DFT results

Compound; System; Theory; Remark; Result
step from Si₃H₈* + F* to SiH₃SiH₂SiH₂* + HF* on the C49-TiSi₂(021) slab terminated by silicon (axes chosen so that b > c > a); -; rev-vdW-DF2; "not checked against measurements; an adsorbate has partly split"; reaction energy with each species adsorbed separately 0.74 eV
amorphous Si₃N₄ with 4.3 NH₂ and 4.3 NH per 100 Å² of surface; "reaction N-H* + HfCp(NMe2)3 → N-Hf(C5H5)(NMe2)2* + HNMe2 (HfCp(NMe2)3 = (cyclopentadienyl)tris(dimethylamido)hafnium) at a full inhibitor layer of methanesulfonic acid (bound by MeSO3H + NH2* → CH3SO3* + NH3; 3.4 per nm²), 1.16 nm² supercell"; HSE06-D3(BJ)//r2SCAN+rVV10; "not checked against measurements; a spectator ligand has slipped on or left its metal; its edge-sharing tetrahedra may be unusually reactive; one patch of a glass that a learned potential made; the slab has a lower form"; "energy of the adsorbed products relative to the separated reactants 1.65 eV; overall energy change of reaction from isolated reactants to isolated products 1.61 eV"
pristine wurtzite ZnO(101̄0); etch step HBr(g) → Br (on 1 Zn) + H (on 1 O) (HBr splitting its H-Br bond, starting over Zn and O), 1.34 nm² surface cell; r2SCAN+rVV10; not checked against measurements; "ΔE_rxn from isolated reactants to product -2.29 eV; energy of the same dissociation (from the separated reactants to its lowest product found, which may be bonded otherwise than in the equation) -2.45 eV"
clean W(110); reaction Mo(MeCp)(CO)2(NO) → O* + C8H7MoNO2* (Mo(MeCp)(CO)2(NO) = dicarbonyl(methylcyclopentadienyl)(nitrosyl)molybdenum), 1.13 nm² supercell; rev-vdW-DF2//r2SCAN+rVV10; not checked against measurements; energy of the adsorbed products relative to the separated reactants -10.16 eV
surface-fluorinated monoclinic ZrO₂(1̄11) (F coverage: 18.0 atoms/nm²); ligand transfer F* + TiCl4 → Cl* + TiFCl3, which hands Cl to a top Zr atom (originally bonded to 5 F and 3 O), 1.33 nm² surface cell; RPBE//r2SCAN+rVV10; "not checked against measurements; other bonds change too; the product has a lower form; the starting site has a lower form; the surface is metastable, as it has a lower form"; "ΔE_r from isolated reactants to desorbed products 1.25 eV; energy change on desorption of the gaseous product -0.06 eV"
Mo(C₆H₆)(CO)* → Mo(CO)* + C₆H₆* on Mo(110); -; optB88-vdW//rev-vdW-DF2; "this method puts whole depositions too far uphill; close to its periodic image, so may depend on the cell's size"; reaction energy with each species adsorbed separately 0.37 eV
amorphous Si2N2O with 1.7 NH2, 3.4 OH and 3.4 NH per nm²; reaction N-H* + Hf(NEtMe)4 → N-Hf(NEtMe)3* + HNEtMe (Hf(NEtMe)4 = tetrakis(ethylmethylamido)hafnium), 1.18 nm² cell; HSE06-D3(BJ)//r2SCAN+rVV10; "not checked against measurements; its edge-sharing tetrahedra may be unusually reactive; one patch of a glass that a learned potential made; the gaseous product is hardly bound there; the slab has a lower form"; energy of the adsorbed products relative to the separated reactants -1.11 eV
dissociation of adsorbed CH₂C(C)N into CH₂CC* and N* on Al-terminated Al₃Ta(110); -; rev-vdW-DF2; not checked against measurements; reaction energy with each species adsorbed separately 0.41 eV
dissociation of adsorbed N(CH₃)₃ into CH₃N(CH₂)CH₃* and H* on Al-terminated RuAl(100); -; RPBE//rev-vdW-DF2; not checked against measurements; reaction energy with each species adsorbed separately -0.04 eV
HfNBr₂* → HfBr₂* + N* on the Hf/N-terminated HfN(100) surface; -; RPBE//rev-vdW-DF2; "this method puts whole depositions too far uphill; the program warned about an electronic state"; reaction energy with each species adsorbed separately 2.43 eV
the reaction Ti(NH2)F2* → Ti(HF)(NH)F* on N/Ti-terminated TiN(100); -; rev-vdW-DF2; this method puts whole depositions too far uphill; reaction energy with each species adsorbed separately 2.16 eV
Al(N(CH₃)₂)Cl* → AlCl* + N(CH₃)₂* on the Al/Ir-terminated IrAl(110) surface; -; r2SCAN+rVV10//rev-vdW-DF2; this method puts whole depositions too far uphill; reaction energy with each species adsorbed separately 0.43 eV
the reaction CH3C(CH)OH* → CH2C(CH)OH* + H* on Cu(111); -; r2SCAN+rVV10//rev-vdW-DF2; not checked against measurements; reaction energy with each species adsorbed separately 0.38 eV
F loss from SiF₄* to give SiF₃* and F* on the Si-terminated (101̄1) facet of hexagonal-phase MoSi₂; -; r2SCAN+rVV10//rev-vdW-DF2; not checked against measurements; reaction energy with each species adsorbed separately -0.29 eV
noncrystalline SiO₂ with a surface Si-CH₃ concentration of 4.1 per nm²; reaction MoOCl4 → MoOCl4* (with its Mo=O added across a bond of the surface's Si, which opens), 1.45 nm² supercell; HSE06-D3(BJ)//r2SCAN+rVV10; "not checked against measurements; may include the release of crowding strain; one patch of a glass that a learned potential made; the slab may have a lower form"; energy of the adsorbed products relative to the separated reactants 0.17 eV
HfSiO₄ in non-crystalline form; reaction Si-O + H2O → Si-OH + H-O of one molecule with one Si-O bond, one representative site: d(Si–O) = 1.61 Å, attacked Si neighbors 4 O, leaving O neighbors 1 Si + 2 Hf, ∠Si–O–X = 96°, 159° from this bond; rev-vdW-DF2 on r2SCAN+rVV10 geometries; "the same calculation in r2SCAN+rVV10 missed its lab check on reaction energies; a learned potential made the glass; other bonds change too; the search is unsure in glasses with a metal; the attacked bond doesn't fully break"; Δ_rE relative to the infinitely separated molecule and glass, negative if exoergic 0.12 eV
CH₃CH* + O* → CH₃C* + OH* step on the (111) surface of Rh; -; r2SCAN+rVV10//rev-vdW-DF2; "not checked against measurements; the slab's lower magnetic state isn't used"; reaction energy with each species adsorbed separately -0.56 eV
CH₃* + CH* formation from CH₃CH* on the (210) plane of TiSi with a terminating Si layer (unit cell edges b < c < a); -; RPBE//rev-vdW-DF2; not checked against measurements; reaction energy with each species adsorbed separately 0.63 eV
elementary step IrI* → Ir* + I* on the Si-terminated (011) facet of IrSi (indexed in the cell with b < a < c); -; r2SCAN+rVV10//rev-vdW-DF2; this method puts whole depositions too far uphill; reaction energy with each species adsorbed separately 0.61 eV
loss of a C atom from CCHCC* to the Ir(211) surface, leaving CCHC* + C*; -; optB88-vdW//rev-vdW-DF2; not checked against measurements; reaction energy with each species adsorbed separately -0.38 eV
Si(001)-(2×1):H; reaction SiH2(g) + H* → SiH3* (insertion in a surface bond) at a surface Ge atom next to Ge, 2.36 nm² surface cell; r2SCAN+rVV10; "not checked against measurements; a structure isn't fully relaxed"; energy of reaction, from isolated reactants to product -3.10 eV
Si₄₀O₄₀N₁₈C₁₀H₁₄ model of amorphous SiOCN with 11 at.% hydrogen; reaction Si-O + HF → Si-F + H-O of one molecule with one Si-O bond, attack on one representative Si center with 2 O, 1 N and 1 C neighbors, breaking its 1.63 Å bond to the O that bridges 2 Si at 126°; r2SCAN+rVV10; "this method missed its lab check on reaction energies; the glass is a bond-switching model; the attacked bond doesn't fully break"; Δ_rE relative to the infinitely separated molecule and glass, negative if exoergic 0.46 eV
clean Ru(0001); "reaction [C2H5O]* + Hf(NEtMe)4 → NEtMe* + [C2H5O]Hf(NEtMe)3 (Hf(NEtMe)4 = tetrakis(ethylmethylamido)hafnium) at a full inhibitor layer of ethanol (bound by EtOH → C2H5O* + ½ H2; 5.7 per nm²), 1.57 nm² supercell"; rev-vdW-DF2//r2SCAN+rVV10; "not checked against measurements; the separated products may be too high"; overall energy change of reaction from isolated reactants to isolated products 0.51 eV
loss of one O atom from adsorbed OSiO to the surface, forming SiO* and O*, on Si-terminated WSi₂(112) in the tetragonal phase; -; r2SCAN+rVV10//rev-vdW-DF2; "not checked against measurements; the surface itself rearranges"; reaction energy with each species adsorbed separately 0.78 eV